First-principles data

DFT (r2SCAN) predicts that Hg2In2S (space group R-3m) has a density of 8.88 g cm⁻³, a decomposition energy ΔEd (compound minus competing phases) of 36 meV per atom, a crystal binding energy relative to isolated atoms of 1.99 eV/atom and a density of states at the Fermi level of 0.33 per eV per atom. r2SCAN+rVV10 gives neodymium dioxycarbonate (Nd2O2(CO3)) (space group Cmcm) a B0 of 132 GPa. r2SCAN, harmonic predicts that cadmium thiogallate (CdGa2S4) (element: Cd) has a single-axis r.m.s. atomic displacement √⟨u²⟩ of Cd at T = 298 K (r2SCAN meta-GGA) of 0.122 Å. DFT (r2SCAN) gives Sc2AsS (space group R-3m) an electron–phonon coupling constant times mean square phonon energy in r2SCAN of 208 meV², an α²F-weighted log-average phonon energy from r2SCAN of 23.5 meV and a clean-limit depairing current density of 0.00 MA/cm². ensemble Monte Carlo (on r2SCAN's valleys corrected by HSE06) predicts that SrZnSe2 (space group Pmn21) has a relative decrease in electron velocity between the peak-velocity field and twice that field of 22 %, an electron peak velocity v_peak of 1.01 10⁷ cm/s, a field strength at which the electron drift velocity rises to 90% of its maximum of 92 kV/cm, a Monte Carlo electron mobility along the field of 100 cm²/(V s), a field strength at which the electron drift velocity vd peaks of 120 kV/cm and an electron ⟨E⟩ at 100 kV/cm of 0.240 eV. DFT (r2SCAN) gives monoclinic lead(II) selenate a B0 of 57 GPa. DFT (r2SCAN) gives the CdIn4I6(1 0 0) surface (space group P4/mnc) a γ_surf of 0.11 J/m². PBEsol, with HSE06's band energies gives CaIn2P2 (space group P63/mmc) an acoustic phonon contribution to electron resistivity (to the nearest 5%) of 5 %, an electron transport relaxation time τe of 58 fs, an electron mobility along the highest-mobility axis (full matrix elements) of 400 cm²/(V s), a magnitude of the Seebeck coefficient at an electron concentration of 10¹⁸ cm⁻³ in that model of 370 μV K⁻¹, an electron density-of-states effective mass (HSE06) of 0.56 m0 and an acoustic scattering fraction of the p-type resistivity ρac/ρ (nearest 5%) of 5 %.